Computed values

At the r2SCAN meta-GGA level, the (310) surface of TaBeB in C2/m shows a surface energy of 3.53 J/m2.
At the r²SCAN+rVV10 level, the (01-12) surface of CsRbCd2Br6 in R32 (another cut) shows a surface energy of 0.39 J/m2.
At the r2SCAN meta-GGA level, the (10-11) surface of hexagonal Ti3GaN2 in P63/mmc shows a surface energy of 1.89 J/m2.
At the r²SCAN+rVV10 level, the (1 1 2) surface of tetragonal GeTe4 in I-42d (remark: perhaps lowered by a distortion) shows a surface energy of 0.35 J/m2.
According to DFT (PBEsol), the (11-23) surface of HfTi2Nb4Mo in R-3m has a surface energy of 2.35 J/m2.
At the r2SCAN meta-GGA level, the (2-1-12) surface of trigonal SnBiSbO6 in P312 shows a surface energy of 0.99 J/m2.
At the r²SCAN+rVV10 level, the (0 0 1) surface of orthorhombic RuTlI3 in Pnma shows a surface energy of 0.26 J/m2.
At the r2SCAN meta-GGA level, the (1 0 1) surface of orthorhombic GaCa4Se3 in Cmcm shows a surface energy of 0.54 J/m2.
According to r2SCAN meta-GGA, the (100) surface of LiLaMg2 in P4/nmm has a surface energy of 0.85 J/m2.
According to r2SCAN meta-GGA, the (1 1 0) surface of tetragonal Ni2ScB2C in P4/mmm (no spin) has a surface energy of 1.95 J/m2.
According to r²SCAN+rVV10, the (1 1 0) surface of monoclinic VTlCl6 in C2/c (remark: may be polar) has a surface energy of 0.22 J/m2.
At the r2SCAN meta-GGA level, the (3 1 0) surface of tetragonal Zr4CN in I41md shows a surface energy of 1.99 J/m2.
According to r²SCAN+rVV10, the (116) surface of Cs2InSe2I in I-4m2 has a surface energy of 0.30 J/m2.
According to r2SCAN meta-GGA, the (1 0 0) surface of cubic TiCa2O4 in Fd-3m has a surface energy of 0.95 J/m2.
According to r²SCAN+rVV10, the (1 0 1) surface of tetragonal SnCaLi2S4 in I-42m has a surface energy of 0.57 J/m2.
According to r2SCAN meta-GGA, the (1 1 0) surface of scrutinyite (PbO2) has a surface energy of 0.92 J/m2.
According to DFT (PBEsol), the (2 1 0) surface of orthorhombic BeNiSi in Pnma (no spin) has a surface energy of 1.53 J/m2.
At the r2SCAN meta-GGA level, the (0 0 1) surface of tetragonal AuCu2PSe4 in I-42m shows a surface energy of 0.26 J/m2.
According to r²SCAN+rVV10, the (1 0 1) surface of tetragonal GeB4Se4 in I-4 has a surface energy of 0.89 J/m2.
At the r2SCAN meta-GGA level, the (2 2 1) surface of orthorhombic CrNdB4 in Cmmm shows a surface energy of 2.32 J/m2.
At the r²SCAN+rVV10 level, the (1 5 0) surface of orthorhombic CuYSi2 in Cmcm shows a surface energy of 1.30 J/m2.
At the r²SCAN+rVV10 level, the (1 1 2) surface of orthorhombic PF3 in Pnma shows a surface energy of 0.08 J/m2.
According to r2SCAN meta-GGA, the (10-11) surface of rhombohedral ScAgO2 in R-3m (remark: perhaps lowered by a distortion) has a surface energy of 0.97 J/m2.
At the r2SCAN meta-GGA level, the (1 1 0) surface of cubic PdF2 in Pa-3 shows a surface energy of 0.85 J/m2.